Compound & Case & Theory & Remark & Result \\
\hline
SiH3 adsorbed on Si-terminated Mo3Si(110) & - & rev-vdW-DF2 & this method missed its lab check & formation energy w.r.t. SiH$_4$(g) + H$_2$(g) -1.18 eV \\
Mo(110) with adsorbed MoO$_2$(C$_2$H$_4$)I & - & r2SCAN+rVV10//rev-vdW-DF2 & the same calculation in rev-vdW-DF2 missed its lab check & E$_{form}$ (ref. Mo(s), CH$_4$(g), HI(g), H$_2$O(g), H$_2$(g)) -3.89 eV \\
CHCHCCHCH adsorbed on Cu(111) & - & rev-vdW-DF2 & this method missed its lab check & formation energy w.r.t. CH$_4$(g) + H$_2$(g) 7.17 eV \\
atomic H adsorbed on Ru(0001) precovered with 2.9 tmm per nm² & 1.02 nm² cell, tmm: trimethylenemethane & optB88-vdW//rev-vdW-DF2 & the same calculation in rev-vdW-DF2 missed its lab check on clean surfaces & E$_{form}$ (ref. H$_2$(g)) -0.35 eV; ΔE$_{ads}$ relative to the clean surface (positive = weaker adsorption) 0.20 eV \\
Cl_O in amorphous In-Ga-Zn-O (In:Ga:Zn = 1:1:2) & at an O site originally bonded to Ga at 1.90 Å, Zn at 2.08 Å, In at 2.09 Å, Zn at 2.25 Å, Fermi level at the conduction band minimum, against ½Cl2 and ½O2 & HSE06 & a learned potential made the glass; not checked against measurements; one site in one model & ΔE$_f$ (charge +1) 1.64 eV \\
intact N$_2$ molecule in the interstitial space of amorphous In–Ga–Zn oxide (In/Ga/Zn = 3/1/1) & at a site beside a void where it rests at charge 0 as an N2 molecule, with N bonded to no metal, and N bonded to no metal, Fermi level at the conduction band minimum, against N2 gas & HSE06 (relaxed in HSE06) & a learned potential made the glass; not checked against measurements; without dispersion; one site in one model & ΔE$_f$ (charge 0) 1.03 eV \\
cyclo[CH2CH2CHCHCH] adsorbed on Mo/Si-terminated tetragonal MoSi2(110) & - & r2SCAN+rVV10//rev-vdW-DF2 & the same calculation in rev-vdW-DF2 missed its lab check & formation energy w.r.t. CH$_4$(g) + H$_2$(g) 4.59 eV \\
O vacancy near the amorphous Al$_2$O$_3$/amorphous InGaZn$_4$O$_7$ interface & 2.6 Å into the amorphous InGaZn4O7 from interface 2, at a site bonded to 3 In, Fermi level at the VBM of amorphous InGaZn4O7, against O2 molecules & HISS & one site in one model; not converged with the cell's size; a lower structure may be missing; not checked against measurements & ΔE$_f$, charge state +2 -2.07 eV \\
F-doped amorphous In-Ga-O (one F_O, In:Ga = 1:1) & at an O site originally bonded to Ga at 1.84 Å, In at 2.02 Å, In at 2.21 Å, Fermi level at the conduction band minimum, against ½F2 and ½O2 & HSE06 & a learned potential made the glass; not checked against measurements; one site in one model & ΔE$_f$ (charge +1) -0.90 eV \\
H_i in the interfacial region of GeO$_2$ on Ge(001) & 0.8 Å into the amorphous GeO2 from interface 1, bonded to 1 O at charge +1, bonded to 1 O at charge -1, Fermi level at the VBM of Ge, against H2 molecules & HISS & one site in one model; the H stays a proton, with its electrons on the stack's own atoms; not checked against measurements & ΔE$_f$, charge state 0 1.04 eV \\
CH$_3$NC(ads) on RhAl(110) with Al/Rh termination & - & RPBE//rev-vdW-DF2 & the same calculation in rev-vdW-DF2 missed its lab check & formation energy E$_f$ with respect to gaseous CH$_4$, NH$_3$ and H$_2$ 3.05 eV \\
Ir(111) with adsorbed CCHCO & - & RPBE//rev-vdW-DF2 & the same calculation in rev-vdW-DF2 missed its lab check & formation energy E$_f$ with respect to gaseous CH$_4$, H$_2$O and H$_2$ 4.65 eV \\
Cl on O's site in amorphous In-Ga-Zn oxide (In:Ga:Zn = 3:2:1) & at an O site originally bonded to Ga at 1.84 Å, In at 2.08 Å, In at 2.11 Å, Fermi level at the conduction band minimum, against ½Cl2 and ½O2 & HSE06 & a learned potential made the glass; not checked against measurements; one site in one model; the ion has left its site, so it's more like an interstitial near a neutral vacancy & ΔE$_f$ (charge -1) 4.11 eV \\
Cl on O's site in amorphous In-Ga-Zn oxide (In:Ga:Zn = 1:2:1) & at an O site originally bonded to Ga at 1.84 Å, Zn at 1.88 Å, Ga at 1.88 Å, Fermi level at the conduction band minimum, against ½Cl2 and ½O2 & HSE06 & a learned potential made the glass; not checked against measurements; one site in one model; may include the glass's own relaxation; the ion has left its site, so it's more like an interstitial near a neutral vacancy; includes a lasting rearrangement of the glass & ΔE$_f$ (charge -1) 4.02 eV \\
Al(N(CH3)2)3Cl adsorbed on Al-terminated θ-CuAl2(001) & - & rev-vdW-DF2 & this method missed its lab check & E$_{form}$ (ref. Al(s), CH$_4$(g), NH$_3$(g), HCl(g), H$_2$(g)) 0.32 eV \\
atomic N adsorbed on Co/Si-terminated CoSi2(110) & - & optB88-vdW//rev-vdW-DF2 & the same calculation in rev-vdW-DF2 missed its lab check & formation energy w.r.t. NH$_3$(g) + H$_2$(g) 0.36 eV \\